Calculated properties

crystal; symmetry; case; theory; remark; result
H_i point defect near the interface of a-HfO₂ on a-SiO₂; -; 0.7 Å from interface 2 in a-SiO₂, bonded to 1 O for q = +1 and to 1 Hf for q = -1; HISS; "one site in one model; its depth differs with its charge; the same calculation in HSE06 missed its lab check"; +1/-1 trap level above the valence band edge of amorphous HfO₂ 4.39 eV
V_O with added N near the a-SiO₂/a-InGaZnO₄ interface; -; at a depth of 6.4 Å in amorphous InGaZnO₄ from interface 1; r²SCAN; "one site in one model; a metastable level in HSE06; the glass itself may hold the carrier; the same calculation in HSE06 missed its lab check"; 0/-1 trap level above the valence band edge of amorphous InGaZnO₄ 0.92 eV
orthorhombic NbPd₂; Immm, #71; relaxed using the r2SCAN functional, a the shortest axis and c the longest; PBEsol + Boltzmann transport with a constant mean free path; "the same calculation in r2SCAN missed its lab check; the mean Hall coefficient's sign depends on the scattering that is assumed; so anisotropic that a polycrystal's value can lie far from the mean"; "295 K ordinary Hall coeff. (low field, B along a, − for electrons, + for holes) 0.007 ×10⁻¹⁰ m³/C; ordinary low-field Hall coefficient RH for B ∥ b at 295 K (negative for electrons) -0.994 ×10⁻¹⁰ m³/C; low-field ordinary Hall coeff. (295 K, B ∥ c, n-type negative) 0.787 ×10⁻¹⁰ m³/C; ordinary RH at 295 K (low-field limit, directional average, negative if electron-like) -0.067 ×10⁻¹⁰ m³/C"
HexSH adsorbed on amorphous HfO2 with 6.7 OH per nm²; -; coverage 0.84 × 10¹⁴ cm⁻², molecular state; r²SCAN+rVV10; one small patch, and a learned potential made the glass; "slab deformation energy 0.15 eV; adsorbate preparation energy 0.09 eV; E_int between the deformed adsorbate and surface -1.47 eV; nonlocal correlation contribution to the adsorption energy (dispersion) -0.64 eV"
gaseous Si(NCO)4⁻; -; doublet, anion of: tetrakis(isocyanato)silane; ωB97X-D3(BJ); -; "distance from the Si centre to the nearest ligand N atom 1.640 Å; longest Si–N distance from the central atom to a ligand 1.731 Å; N-Si-N bond angle (min.) 102 °; maximum N–Si–N valence angle 119 °"
bixbyite In2O3; Ia-3; Fe on In's site, on the In site with 6 O neighbours at a mean 2.18 Å, net spin 3 μB at charge +2 and 4 μB at charge +1, in a metastable form at charge +1; HISS; "a lower electronic state was found; such values missed their lab check"; PL band width W(0 K) for electron capture by the +2 state 0.50 eV
process e⁻ + WF₄(OH) → WF₄ + OH⁻ (dissociative attachment, gas phase); -; -; PBE0-D3(BJ)//ωB97X-D3(BJ); not checked against measurements; 0 K thermochemical threshold energy 2.46 eV
a-InGaZnO₄ (cooling rate 270 K/ps); -; "O atom (bonded to 3 In and 1 Zn; 3.03 Å from the defect) at interstitial H (charge -1; as H on metal; nearest metals Zn at 1.7 Å, In at 1.8 Å, Ga at 2.5 Å, Zn at 3.3 Å and Zn at 3.3 Å)"; LAK on r²SCAN geometries; "such values missed their lab check; a learned potential made the glass; usually not the lowest form at this charge"; ¹⁷O C_Q 0.91 MHz